Calculated properties

Task: estimate the r²SCAN+rVV10 result for a free-standing (111) film of 6 cation layers cut from cubic (fluorite, Fm-3m) CeO2 (1×2 cell, bare, doped with 1 Hf for Ce per 102 Å² cell, dopants in the middle layers) (remark: not checked against measurements; the k-mesh can miss a band edge).
Answer: mean IE of the two faces 6.59 eV, electron affinity averaged over both surfaces 4.47 eV and theoretical energy band gap (counting any surface states) 2.1 eV

Q: What does hybrid DFT (HSE06) give for B on Al's site next to Li on Al's site in wurtzite AlN (P63mc) (charge -1, spin 1/2, about C1 symmetry)?
A: The N↑ − N↓ summed over all Al atoms is 0.01 electrons, the N↑ − N↓ summed over all B atoms is -0.01 electrons, the N↑ − N↓ summed over all Li atoms is 0.02 electrons and the N↑ − N↓ summed over all N atoms is 0.98 electrons.

Task: estimate the ωB97M-V//r²SCAN+rVV10 result for the ligand transfer F* + AlH(CH3)2 → H* + AlF(CH3)2, which hands H to a top Al atom (originally bonded to 4 F and 2 O) on amorphous AlOF (1.39 nm² cell) (remark: not checked against measurements; one site of one small amorphous model; the starting site has a lower form).
Answer: adsorption energy of the unreacted molecule (negative = exothermic) -1.92 eV, ΔE from separated reactants to adsorbed products, prior to desorption -1.62 eV and energy of reaction from isolated reactants to desorbed products, with the surface in its most stable structure found 0.02 eV

Q: What does RPBE//rev-vdW-DF2 give for the reaction Ta((CH3)3CN)(N(CH3)2)3(NH3)* → Ta((CH3)3CN)(HN(CH3)2)(N(CH3)2)2(NH2)* on N-terminated ε-TaN(10-11) (remark: this method puts whole depositions too far uphill; a pose with a barely broken bond is lower)?
A: The surface reaction energy ΔE, each adsorbate in its own cell is -0.56 eV.

Task: estimate the r²SCAN+rVV10 result for a C atom (in C5H2F6O2; bonded to O and 2 C) of reacted hexafluoroacetylacetone (enol) (inserted into a surface Si-Si bond) on 2×1-reconstructed Si(100) slab with both atoms of every dimer singly F-terminated (coverage 0.85 × 10¹⁴ cm⁻²) (remark: other products may be lower).
Answer: C–O bond length 1.33 Å, shortest C–C bond 1.34 Å, longest C–C bond length 1.52 Å and Δz above the uppermost heavy atom of the adsorbate-free surface 1.8 Å

Task: estimate the r²SCAN-D4//ωB97X-D3(BJ) result for the gas-phase dissociative ionization e⁻ + YCp2H → YCpH⁺ + Cp + 2 e⁻ (remark: not checked against measurements).
Answer: thermodynamic threshold energy at 0 K 9.84 eV

Task: estimate the HSE06 on r²SCAN geometries result for a Ga atom (bonded to 4 O; 3.87 Å from the defect) (the lower in coupling of 2 such) at an O vacancy (charge +2; the missing O was bonded to 3 Ga; nearest metals Ga at 1.8 Å, Ga at 1.9 Å, Ga at 3.3 Å, Ga at 3.5 Å and Ga at 3.6 Å) in non-crystalline In-Ga oxide of metal composition In:Ga = 1:5 (remark: such values missed their lab check; a learned potential made the glass; includes a lasting rearrangement of the glass).
Answer: C_Q(⁷¹Ga) -25.4 MHz

Task: estimate the DFT (r2SCAN) result for an O atom (bonded to 1 Ga and 3 Zn; 2.78 Å from the defect) (the higher in coupling of 2 such) at an O vacancy holding one H (charge -1; as H on metal; the missing O was bonded to 2 Ga and 1 Zn; nearest metals Ga at 1.6 Å, Zn at 2.0 Å, Ga at 2.9 Å, Zn at 3.0 Å and Zn at 3.3 Å) in non-crystalline Ga-Zn oxide of metal composition Ga:Zn = 1:5 (remark: such values missed their lab check; a learned potential made the glass; metals trap two of the electrons, and in HSE06 such forms are almost never as stable as charge +1).
Answer: ¹⁷O quadrupolar coupling constant C_Q 2.86 MHz and electric field gradient asymmetry parameter 0.46

Q: What does a mean-field microkinetic model on r²SCAN+rVV10//rev-vdW-DF2 (worse than guessing on published processes) give for thermal ALD of rhodium on Rh(211) with [RhCl(CO)2]2 as the precursor and NH3 as the co-reactant (doses: 10 Pa for 2 s then 100 Pa for 10 s, with 5 s purges) (remark: this model missed its lab check; every site acts as a step edge in the model; the model has no sink for the precursor's carbon, so any that stays limits growth; the slab's lower magnetic state isn't used)?
A: The ALD window start temperature (temperature scan 50 to 400 °C) is 75 °C.

Q: What does ωB97M-V/SMD//B3LYP-D4 give for the initial intermediate of aqueous F⁻ cleavage of the Si-Ge bond in Si(GeH3)(OH)2-GeH3, a cluster model for SiGe (2 further explicit waters, etchant at 1 mol/L, associative path; at this point: adduct)?
A: The Wiberg bond order between the central Si and the leaving Ge is 0.84, the intrinsic atomic orbital (IAO) charge on the Si center is 1.32 e, the IAO charge on the leaving Ge is 0.11 e and the Wiberg bond index of the newly formed Si–F bond is 0.43.

Task: estimate the r²SCAN+rVV10 result for a vacuum-separated HfO2 (111) slab containing 5 cation planes and constructed from the cubic structure (space group Fm-3m) (44 Å² surface cell, 2 × (one O swapped for 2 F) on each of the top and bottom faces) (remark: not checked against measurements; the film left that phase as it relaxed, and what it became depends on the search; the k-mesh can miss a band edge).
Answer: mean IE of the two faces 9.46 eV, electron affinity averaged over both surfaces 4.04 eV and theoretical energy band gap (counting any surface states) 5.4 eV

Task: estimate the transition-state theory on RPBE with r²SCAN+rVV10's prefactor result for a single Hf atom adsorbed at a close-packed step of W(110) (remark: the same calculation in r2SCAN+rVV10 missed its lab check on barriers).
Answer: k_edge per path for hopping along the step foot (T = 25 °C) 83 s⁻¹, k_edge per path for hopping along the step foot (T = 100 °C) 9900 s⁻¹, k_edge per path for hopping along the step foot (T = 250 °C) 2.3e+06 s⁻¹ and k_edge per path for hopping along the step foot (T = 400 °C) 4.8e+07 s⁻¹

Task: estimate the optB86b-vdW on r²SCAN geometries result for Mn(i) in RuSi (Pm-3m, no. 221) (remark: not checked against measurements; it pushes an atom of Si off its site).
Answer: dissolution energy of Mn, referenced to bulk Mn 5.71 eV

Q: What does DFT (r2SCAN) give for S diffusion along the Σ19 (331)[1-10] symmetric tilt grain boundary in fcc Cu (remark: this method missed its lab check)?
A: The segregation energy relative to the most stable site in bulk Cu (negative = favourable) is -0.66 eV.

Q: What does r²SCAN+rVV10 give for a C atom (in C8H13Pt; bonded to 3 H and Pt) of reacted Pt(MeCp)Me3 (split into C8H13Pt (on Ta) and CH3 (on Ta)) on bare Ta(110) (coverage 0.81 per nm²) (remark: other products may be lower)?
A: The C–H bond length is 1.09 Å, the C–Pt bond length is 2.14 Å and the Δz above the uppermost heavy atom of the adsorbate-free surface is 4.0 Å.

Q: What does ωB97X-D3(BJ) give for the gas-phase reaction Si(OCH3)4 + CH3CH2OH → Si(OCH2CH3)(OCH3)3 + CH3OH?
A: The entropy change from separated reactants to the transition state on the singlet potential energy surface at 298 K and 1 bar is -202.7 J/(mol K) and the vibrational zero-point component of Δ‡H on the singlet PES referenced to the separated reactants is 0.2 kJ/mol.